{"formula": "YAg3Si2O7", "sg": "P63/m", "xc": "r2SCAN", "electrons' distance to the next band at their edge [eV]": 1.21, "holes' least distance to the next band, among the states near their edge [eV]": 0.00, "hole mass in the lightest direction [mₑ]": 6.15, "hole mass in the heaviest direction [mₑ]": 24.91, "distance from the holes' edge to the other spin's [eV]": 0.00, "holes' distance to the next band at their edge [eV]": 0.11}